Calculated properties

- tetragonal Ti<sub>4</sub>Sb<sub>2</sub>H [I4/mmm, #139]: r2SCAN+rVV10 net magnetic moment 0.00 μB/atom
- Al2H3F3 [R-3]: r²SCAN net magnetic moment 0.00 μB/atom
- Pt3Sb [I4/mmm]: r²SCAN net magnetic moment 0.00 μB/atom
- GdPtGe [Pnma]: r²SCAN net magnetic moment 0.00 μB/atom